DFT results

Ag1 Cu2 In5 in No. 8, -1.6% biaxial strain in the (001) plane
functional: DFT (r2SCAN)
unit-cell parameter a: 9.244 Å
b-axis lattice constant: 3.111 Å
c: 11.69 Å
ρ: 8.145 g/cm3
mean nearest-neighbour distance: 2.802 Å
min. Ag–1NN distance: 2.814 Å

Ba2 O4 Ta1 in No. 139
functional: DFT (r2SCAN)
unit-cell parameter a: 4.096 Å
c: 13.38 Å
ρ: 7.685 g/cm3
mean nearest-neighbour distance: 2.219 Å

As1 Hg1 P1 in No. 160
functional: DFT-PBEsol
unit-cell parameter a: 3.398 Å
c: 21.31 Å
ρ: 7.165 g/cm3
mean nearest-neighbour distance: 2.702 Å

C4 Cl4 S3 in No. 2, at 1.5 GPa
functional: r2SCAN+D3(BJ)
unit-cell parameter a: 7.237 Å
b-axis lattice constant: 7.636 Å
c: 8.469 Å
ρ: 2.296 g/cm3
mean nearest-neighbour distance: 1.654 Å
min. Cl–1NN distance: 1.687 Å

As1 Au2 P1 Sr2 in No. 187
functional: DFT (r2SCAN)
unit-cell parameter a: 4.419 Å
c: 8.518 Å
ρ: 7.782 g/cm3
mean nearest-neighbour distance: 2.801 Å
min. Sr–1NN distance: 3.300 Å
longest center-to-vertex distance in the Sr coordination polyhedron: 3.347 Å

Se in No. 15, at 4 GPa
functional: rev-vdW-DF2
unit-cell parameter a: 13.37 Å
b-axis lattice constant: 10.31 Å
c: 8.016 Å
ρ: 5.405 g/cm3
mean nearest-neighbour distance: 2.392 Å
min. Se–1NN distance: 2.367 Å
experiment: Se (hexagonal chains, P3121) at ambient pressure: density = 4.81 g/cm³ (298 K)

S in No. 15, +1.5% biaxial strain in the (100) plane
functional: HSE06+D3
unit-cell parameter a: 12.67 Å
b-axis lattice constant: 10.68 Å
c: 8.841 Å
ρ: 1.879 g/cm3
mean nearest-neighbour distance: 2.027 Å
min. S–1NN distance: 2.019 Å
experiment: unstrained S (rhombic α, Fddd): density = 2.07 g/cm³ (293 K)

C6 Mo1 Si2 Ta2 W1 in No. 8, -1.2% biaxial strain in the (001) plane
functional: DFT (r2SCAN)
unit-cell parameter a: 17.56 Å
b-axis lattice constant: 3.147 Å
c: 5.544 Å
ρ: 8.725 g/cm3
mean nearest-neighbour distance: 1.969 Å
min. Mo–1NN distance: 2.022 Å

Mo1 O5 P1 in No. 15, at 4 GPa
functional: DFT (r2SCAN)
unit-cell parameter a: 7.419 Å
b-axis lattice constant: 6.953 Å
c: 7.266 Å
ρ: 4.248 g/cm3
mean nearest-neighbour distance: 1.623 Å
experiment: Mo1 O5 P1 (P4/n) at ambient pressure: density = 4.19 g/cm³ (single crystal, X-ray density, X-ray diffraction)

Cs2CrClBr5 in I4mm, spins ferromagnetic
functional: DFT-PBEsol
unit-cell parameter a: 7.235 Å
c: 10.85 Å
ρ: 4.402 g/cm3
mean nearest-neighbour distance: 2.680 Å

YTeF in P63/mmc
functional: hybrid DFT (HSE06)
unit-cell parameter a: 4.157 Å
c: 19.63 Å
ρ: 5.325 g/cm3
mean nearest-neighbour distance: 2.708 Å
min. Y–1NN distance: 2.400 Å
longest center-to-vertex distance in the Y coordination polyhedron: 3.015 Å

Ge2 Nb1 Si2 Ti1 in No. 5, -2.4% uniaxial strain along [010]
functional: DFT (r2SCAN)
unit-cell parameter a: 4.909 Å
b-axis lattice constant: 8.309 Å
c: 5.009 Å
ρ: 6.375 g/cm3
mean nearest-neighbour distance: 2.586 Å
min. Ti–1NN distance: 2.608 Å

S12 W1 Y6 in No. 148, -1.6% biaxial strain in the (0001) plane
functional: hybrid DFT (HSE06)
unit-cell parameter a: 11.46 Å
c: 11.42 Å
ρ: 4.229 g/cm3
mean nearest-neighbour distance: 2.530 Å
min. Y–1NN distance: 2.620 Å
longest center-to-vertex distance in the Y coordination polyhedron: 3.014 Å

As1 Nb1 P1 in No. 13
functional: DFT (r2SCAN)
unit-cell parameter a: 7.693 Å
b-axis lattice constant: 6.720 Å
c: 9.117 Å
ρ: 6.427 g/cm3
mean nearest-neighbour distance: 2.523 Å
lattice parameter β (conventional cell): 119.3 degrees

Nb2 Re1 S8 W1 in No. 25, Pmm2 order with 57% unlike pairs
functional: r2SCAN+rVV10
unit-cell parameter a: 3.228 Å
b-axis lattice constant: 12.31 Å
c: 5.603 Å
ρ: 6.059 g/cm3
mean nearest-neighbour distance: 2.410 Å

C8H6I4 in No. 2, at 3 GPa
functional: r2SCAN+D3(BJ)
unit-cell parameter a: 4.118 Å
b-axis lattice constant: 7.409 Å
c: 8.906 Å
ρ: 3.923 g/cm3
mean nearest-neighbour distance: 1.385 Å
min. H–1NN distance: 1.081 Å

Fe4CoPd2Ni in I4/mmm
functional: DFT-PBEsol
unit-cell parameter a: 5.149 Å
c: 7.262 Å
ρ: 9.553 g/cm3
mean nearest-neighbour distance: 2.571 Å
min. Pd–1NN distance: 2.571 Å
longest center-to-vertex distance in the Pd coordination polyhedron: 2.575 Å

B2 F2 O3 Sr1 in No. 157
functional: hybrid DFT (HSE06)
unit-cell parameter a: 4.468 Å
c: 4.639 Å
ρ: 4.042 g/cm3
mean nearest-neighbour distance: 1.599 Å

Ga1 In1 P1 Sb1 in No. 115
functional: DFT-PBEsol
unit-cell parameter a: 4.220 Å
c: 12.07 Å
ρ: 5.213 g/cm3
mean nearest-neighbour distance: 2.539 Å

Cu1 I1 O6 Sr1 in No. 163, -1% biaxial strain in the (0001) plane
functional: DFT (r2SCAN)
unit-cell parameter a: 5.093 Å
c: 10.85 Å
ρ: 5.097 g/cm3
mean nearest-neighbour distance: 1.959 Å
min. Sr–1NN distance: 2.527 Å
longest center-to-vertex distance in the Sr coordination polyhedron: 2.527 Å

In3Ga3PSb5 in Pmm2, -2.4% biaxial strain in the (001) plane
functional: DFT (r2SCAN)
unit-cell parameter a: 5.420 Å
b-axis lattice constant: 5.470 Å
c: 10.01 Å
ρ: 6.675 g/cm3
mean nearest-neighbour distance: 2.780 Å
min. Sb–1NN distance: 2.613 Å

Mn1 Ni1 Zr8 in No. 12, +1.5% uniaxial strain along [010]
functional: DFT (r2SCAN)
unit-cell parameter a: 11.27 Å
b-axis lattice constant: 3.316 Å
c: 11.00 Å
ρ: 6.823 g/cm3
mean nearest-neighbour distance: 2.768 Å
min. Mn–1NN distance: 2.694 Å

NbMoW4CN5 in Pm
functional: DFT (r2SCAN)
unit-cell parameter a: 5.006 Å
b-axis lattice constant: 2.885 Å
c: 8.568 Å
ρ: 13.50 g/cm3
mean nearest-neighbour distance: 2.172 Å
lattice parameter β (conventional cell): 90.07 degrees

Ir1 Mn4 Ta5 in No. 123, +2.4% uniaxial strain along [110]
functional: DFT (r2SCAN)
unit-cell parameter a: 3.075 Å
c: 15.47 Å
ρ: 14.95 g/cm3
mean nearest-neighbour distance: 2.624 Å
min. Ir–1NN distance: 2.750 Å
longest center-to-vertex distance in the Ir coordination polyhedron: 3.169 Å